Simulation summary

[GGA-PBEsol] SrAuAs (space group No. 194): optical reflectance for 589 nm light = 49.69 %, real refractive index (589 nm) = 3.812, Im(ñ) at 589 nm = 2.675, real refractive index (193 nm) = 1.532, Im(ñ) at 193 nm = 1.594
[r²SCAN] MAX-phase Ti2GaC: ΔH_f = -0.88 eV atom⁻¹
[LDA+SOC] Zr4CN2 (space group No. 119): density of states within about 0.4 eV of the Fermi energy = 0.531 states/eV per atom
[GGA-PBEsol] ordered BaZn2Si1.5Ge0.5 (space group No. 38): density of states within about 0.4 eV of the Fermi energy = 0.194 states/eV per atom
[TASK] IrCd4 (space group No. 68): density of states within about 0.4 eV of the Fermi energy = 0.378 states/eV per atom
[PET-OMat-S (machine-learned potential)] TaV5 (space group P-3m1): bulk modulus B = 166 GPa
[rVV10] CoNi3Se2S2 (space group Cmm2), 1 + 1 superlattice: total magnetic moment per atom = 0.19 μB per atom
[r²SCAN] Sr2VO3 (space group P-3m1) (remark: not the ground state): electron band mass = 0.56 m₀
[HSE] SnAt2, freestanding sheet, parallel bilayer, At-on-Sn stacking: computed smallest valence-to-conduction band gap at the same k-point = 2.052 eV
[PET-OMat-S (machine-learned potential)] Ba3PtPd8 (space group No. 166): atomic volume = 21.1 A^3/atom
[LAK] ordered AlAs0.5P0.5 (space group No. 187), periodic 3/3 multilayer: atomic volume = 17.1 A^3/atom
[MACE-MPA-0 (machine-learned potential)] Mo2Fe3Co2Ni3 (space group Pc), 2 + 2 superlattice: ΔH_f = 0.03 eV atom⁻¹
[MS-B86bl] hexagonal close-packed niobium: density of states within about 0.4 eV of the Fermi energy = 1.331 states/eV per atom
[HSE] PtSiGe (space group No. 129), periodic 1/1 multilayer: computed energy gap = 0.00 eV
[r²SCAN] Ti8CoIr (space group P4/m), 1 + 1 superlattice: atomic volume = 15.7 A^3/atom
[r2SCAN+D3(BJ)] SbGaSe2Te (space group No. 160): ΔH_f = -0.30 eV atom⁻¹